Simulation summary

half-Heusler LuNiSb; PBE; theoretical band gap 0.20 eV